Computed values

GGA-PBEsol run on Au4PdIn (C2/m) finished: room-temperature resistivity = 7 micro-ohm cm
GGA-PBEsol run on Nb3Ru2Mo4 (P-3m1) finished: room-temperature resistivity = 39 micro-ohm cm
r²SCAN run on Ge5C (P3m1) (remark: doubtful) finished: room-temperature resistivity = 66 micro-ohm cm
GGA-PBEsol run on HfVN2 (P-6) finished: room-temperature resistivity = 47 micro-ohm cm
GGA-PBEsol run on TiMoNi2Zn2 (P-3m1) finished: room-temperature resistivity = 27 micro-ohm cm
r²SCAN run on TaRuGe (P-6m2) finished: room-temperature resistivity = 29 micro-ohm cm
GGA-PBEsol run on PtIn2 (I4/mcm) finished: room-temperature resistivity = 12 micro-ohm cm
GGA-PBEsol run on AgY4Ga3 (P4/mmm) finished: room-temperature resistivity = 46 micro-ohm cm
r²SCAN run on BaSrAlGe (Amm2) (remark: doubtful) finished: room-temperature resistivity = 93 micro-ohm cm
r²SCAN run on Mg2LiAg (Fm-3m), on the lattice of Mg2PtAg finished: room-temperature resistivity = 4 micro-ohm cm
r²SCAN run on Sc4Zn3Ga (R-3m) finished: room-temperature resistivity = 26 micro-ohm cm
r²SCAN run on ScAuAg2 (P4mm) finished: room-temperature resistivity = 14 micro-ohm cm